Compound  Symmetry  Method  Theoretical E_gap [eV]
Na2 O2  P-62m, hexagonal  DD-r²SCANH  6.8
Lu2 Mg1 Pd3  P4/mmm, tetragonal  PBEsol  0.0
Mg2B  Pnma  PBEsol  0.0
Cl6 Hg1 Pd1  P-31c, trigonal  HSE06  1.7